According to r2SCAN+rVV10, tetragonal Tl2BiCuCl6 (space group I4mm) has an effective mass of electrons of 0.40 m₀.